[r2SCAN meta-GGA] amorphous In-Ga-Zn oxide (In:Ga:Zn = 2:1:3), O atom (bonded to 1 In and 3 Zn; 2.88 Å from the defect) at an O vacancy holding one H (charge +1; as H on metal; the missing O was bonded to 1 In, 1 Ga and 2 Zn; nearest metals Zn at 1.8 Å, Zn at 1.9 Å, In at 2.2 Å, Ga at 2.3 Å and Zn at 3.4 Å) (remark: such values missed their lab check; a learned potential made the glass): ¹⁷O QCC (C_Q) = 1.72 MHz, η_Q = 0.33
[LAK on r2SCAN geometries] a-InZnO (In:Zn = 5:1), O atom (bonded to 4 In; 2.61 Å from the defect) at an O vacancy holding one H (charge -1; as H on metal; the missing O was bonded to 3 In; nearest metals In at 1.7 Å, In at 1.9 Å, In at 2.3 Å, Zn at 3.0 Å and In at 3.8 Å) (remark: such values missed their lab check; a learned potential made the glass; it may ionize in a larger cell; metals trap two of the electrons, and in HSE06 such forms are almost never as stable as charge +1): ¹⁷O QCC (C_Q) = 2.20 MHz